Q: What does PBEsol give for NaSbV4O12 in P-1 (+3% (001) biaxial strain) (remark: doubtful)?
A: The hole eff. mass (directional harmonic avg.) is 5.011 m_e.

Q: What does r2SCAN give for SnSi7C8 in R3m (+1% (0001) biaxial strain)?
A: The hole eff. mass (directional harmonic avg.) is 0.610 m_e, the total energy per atom referenced to zero strain is 3.664 meV/atom and the average in-plane stress (tensile positive) is 5.350 GPa.

Task: estimate the PBEsol result for titanite-type CaGe2O5 in C2/c ((100)-plane biaxial strain: +2.4%, cell clamped out of plane).
Answer: hole eff. mass (directional harmonic avg.) 2.829 m_e, total energy per atom referenced to zero strain 12.78 meV/atom and average in-plane stress (tensile positive) 7.561 GPa

Q: What does PBEsol give for CdMnTe2 in Cm (+1% (001) biaxial strain) (remark: doubtful)?
A: The hole eff. mass (directional harmonic avg.) is 0.374 m_e.

Task: estimate the r2SCAN result for HfSnW2O10 in Cm.
Answer: hole eff. mass (directional harmonic avg.) 2.492 m_e

Task: estimate the PBEsol result for Mg2GeTe4 in I-42m (remark: doubtful).
Answer: hole eff. mass (directional harmonic avg.) 0.645 m_e

Q: What does r2SCAN give for ilmenite cadmium metastannate (uniaxially strained by -1.2% along [1-100]) (remark: doubtful)?
A: The hole eff. mass (directional harmonic avg.) is 2.624 m_e.

Task: estimate the PBEsol result for KLaSn2O6 in I-42m (-1% (001) biaxial strain) (remark: doubtful).
Answer: hole eff. mass (directional harmonic avg.) 1.394 m_e